Calculated properties

Within HSE06 hybrid DFT, LaLu3S6 (space group P21/m) is found to have a computed band-gap energy of 1.81 eV.
Within r²SCAN0, Sc$_{15}$Mg$_{8}$SbO$_{32}$ (space group R$\bar{3}$m, No. 166) is found to have a net magnetic moment μ of 0.00 μ_B/atom.